crystal	symmetry	functional	result	observed
Ba2SrWO6	P21	r2SCAN meta-GGA	density 6.53 g/cm³; energy above competing phases 86 meV/atom; cohesive energy 6.00 eV/atom	-
H10K4Li2Y3	I4mm, #107	DFT (PBE)	density 2.09 g/cm³; energy above competing phases 51 meV/atom; cohesive energy 2.62 eV/atom; states at Fermi level 0.17 per eV per atom	-
NpSe	Fm-3m, #225	r2SCAN+rVV10	density 10.31 g/cm³; cohesive energy 5.51 eV/atom	-
MoP2Re3	Pmn21, #31	r2SCAN meta-GGA	density 14.37 g/cm³; energy above competing phases 73 meV/atom; cohesive energy 6.15 eV/atom; states at Fermi level 0.47 per eV per atom	-
Cd4Pt	Im-3m, #229	r2SCAN meta-GGA	density 8.87 g/cm³; cohesive energy 2.26 eV/atom; states at Fermi level 0.228 per eV per atom	-
NaVO2	P3m1	r2SCAN meta-GGA	density 4.24 g/cm³; energy above competing phases 22 meV/atom; cohesive energy 5.24 eV/atom	-
Br6LaNa3	R-3, #148	r2SCAN+rVV10	density 3.59 g/cm³; energy above competing phases 53 meV/atom; cohesive energy 3.60 eV/atom	-
V2O5	Cc	r2SCAN meta-GGA	density 4.08 g/cm³; cohesive energy 5.78 eV/atom	V2O5 (Pmmn): density = 3.357 g/cm³, cohesive energy = 5.6292 eV per atom (0 K)